Computed values

Crystal; Symmetry; Case; Functional; Result
RbCa3Ge4; Pmmn, No. 59; -; DFT-r2SCAN; cell volume per atom 27.2 Å³ per atom
Li6O2Te; P-31m; -; DD-RSH-CAM; calculated electronic band gap from the dielectric-dependent range-separated hybrid DD-RSH-CAM 4.75 eV
Hf13TaAs14; P6_3, No. 173; -; DFT-r2SCAN; formation energy per atom -1.09 eV atom⁻¹
Y4HfNb2O12; C2/m, No. 12; gap: HSE06, wavelength: 589, thickness: 500; an independent-particle absorption spectrum (r2SCAN, shifted to HSE06's gap); "calculated absorption onset relative to the band gap 1.37 eV; n at 589 nm 2.19; birefringence at a wavelength of 589 nm 0.281"
Sc2ZrTe4; P2_1/m, No. 11; -; DFT-PBEsol; formation energy per atom -1.15 eV atom⁻¹
Cu2CdSi3Se8; I-4; -; DFT-r2SCAN; formation energy per atom -0.45 eV atom⁻¹
In2SiO4; Fd-3m, No. 227; -; DFT-r2SCAN; cell volume per atom 12.7 Å³ per atom
Mg2Cd2TeS3; Pmn2_1, No. 31; Li_{Mg} center; r2SCAN+rVV10, against HSE06's band edges; "depth of the impurity acceptor level above the top of the valence band 0.96 eV; depth of the deepest CTL from the closest band edge 0.96 eV"